crystal; symmetry; method; shear modulus (VRH average) [GPa]; VRH-averaged elastic modulus E [GPa]; νH
HfTiS2Se2; P2/m; HSE06+D3(BJ); 35.50; 84.87; 0.195